r²SCAN predicts that Si3Ge5 (space group Amm2) has a volume per atom of 22 Å3/atom.
HSE predicts that Au5Cu (space group P4/mmm) has a volume per atom of 17 Å3/atom.